DFT results

* AlGaIn2N4 (space group Imm2), -1% biaxial strain parallel to (001): HSE06 maximum first-shell bond length around aluminum 1.924 angstrom, out-of-plane strain normal to (001) 1.164 %
* Pb2BaTe3 (space group P-3m1): HSE06 calculated minimum vertical band gap 1.792 eV, median optical excitation energy 3.558 eV
* MnAgS2 (space group P6_3/mmc): HSE06 (remark: doubtful: it includes the strain energy of another functional's geometry) E_f -0.28 eV atom⁻¹
* WFeRu6 (space group P4/mmm): HSE06 (remark: not the ground state) mean density of states in a window of roughly ±0.4 eV centred on E_F 0.836 states/eV per atom, spin polarization around the Fermi energy -1.46 %, highest spin moment of any atom 3.422 μ_B
* Nb2VS4Te2 (space group P3m1): HSE06+D3(BJ) highest spin moment of any atom 1.469 μ_B
* Ge3S4Te2 (space group P3m1), +0.5% biaxial strain parallel to (0001): r2SCAN+rVV10 calculated band gap E_g 0.00 eV
* TeSe3O (space group P1), +1.5% biaxial strain parallel to (001): HSE06 calculated band gap E_g 1.79 eV
* Fe5ZrMn4 (space group P4/mmm), under 6 GPa: PBEsol mean density of states in a window of roughly ±0.2 eV centred on E_F 1.250 states/eV per atom, spin polarization around the Fermi energy 46.20 %, Hill shear modulus 83.28 GPa, E_Hill 225.2 GPa, elastic tensor component C11 311.2 GPa, elastic tensor component C12 230.1 GPa
* Hg2CdMgS4 (space group Pmm2), cell parameters taken from MgCdHg2Se4: r2SCAN calculated band gap E_g 0.76 eV
* Mg2TiVIr2Zn2 (space group P-4m2): HSE06 elastic tensor component C33 193.7 GPa, elastic tensor component C44 53.87 GPa, Poisson's ratio from the Hill-averaged bulk and shear moduli 0.379, aggregate compressional wave velocity V_P 4.739 km s⁻¹, polycrystalline shear wave velocity 2.096 km s⁻¹, Debye temperature from elastic constants 287.7 K
* Cu2HfSSe2 (space group C2/m), -1.2% uniaxial strain along [010]: HSE06 cell parameter a 18.85 angstrom, lattice parameter b 3.774 angstrom, cell length c 6.865 angstrom, volumetric mass density 6.766 g cm⁻³, mean nearest-neighbour distance 2.402 angstrom, shortest center-to-vertex distance in the Se coordination polyhedron 2.398 angstrom
* Zn4SSePo2 (space group I-42m), ε_[110] = +3%, uniaxial: HSE06 calculated minimum vertical band gap 0.873 eV
* Mg2Ni2Al (space group Immm), +6.75% shear strain between [001] and [100]: revTPSS mean density of states in a window of roughly ±0.2 eV centred on E_F 0.433 states/eV per atom
* CoIr2Zr4 (space group R-3m), under 8 GPa: r2SCAN net spin moment 0.18 Bohr magnetons per atom
* Al2In2AsSb3 (space group Fmm2): r2SCAN E_f -0.29 eV atom⁻¹
* TiCu2PbS4 (space group I222), under 3 GPa: GW (G0W0@r2SCAN) calculated minimum vertical band gap 0.901 eV
* SnIn2Au4Ca (space group R-3m): PBEsol cell parameter a 4.788 angstrom, cell length c 25.20 angstrom, volumetric mass density 11.72 g cm⁻³, mean nearest-neighbour distance 2.909 angstrom
* Zn3Ni6V2Ta (space group Cmmm): AM05 (remark: doubtful: it includes the strain energy of another functional's geometry) E_f -0.26 eV atom⁻¹
* Ag3Ca4Ge (space group R-3m), ε_[11-20] = -0.8%, uniaxial: SevenNet-l3i5 (machine-learned potential) cell volume per atom 25.3 Å³ per atom
* C6H9N3Se2 (space group P2_1): rVV10 (remark: doubtful) hole effective mass (harmonic mean over directions) 1.860 m₀
* Sn2H2Cl4 (space group P2_1/c), under 0.5 GPa: DD-RSH-CAM calculated minimum vertical band gap 5.653 eV
* CuCoIrW (space group F-43m): PBEsol+SOC maximum on-site orbital magnetic moment (absolute value) 0.028 μ_B
* Mo2NbHfS8 (space group P-6m2): rev-vdW-DF2 E_f -1.15 eV atom⁻¹
* Zn3Cu2Ni3 (space group Immm), +3% biaxial strain parallel to (001): SOGGA mean density of states in a window of roughly ±0.2 eV centred on E_F 0.415 states/eV per atom